Calculated properties

freestanding Hf0.5Zr0.5O2 membrane with (100) faces and 6 cation layers, derived from the polar oIII polymorph (Pca2_1), polar axis c, Hf and Zr in alternate planes, 1×2 cell, bare, doped with 2 Y for Hf and 1 O vacancy per 51 Å² cell, dopants in the second cation layer at the face with the lower vacuum level before doping by r²SCAN+rVV10 (remark: this method missed its lab check; the doped film is only metastable; the doped film is only metastable with the dopants in the middle) -> E_seg (vs. film center, negative = favorable) -0.070 eV per Y